Simulation summary

[r2SCAN meta-GGA] Y₂Zn₂In [P4/mbm], neutral Zn_In defect, 30-atom cell: density of electronic states g(E) within roughly 0.4 eV on either side of the Fermi level = 0.697 states/eV per atom